## tetragonal Al<sub>2</sub>CoIr<sub>2</sub>MnTi<sub>2</sub> in P-4m2
MACE-MPA-0 (machine-learned potential) results
ΔH<sub>f</sub>: -0.8 eV atom⁻¹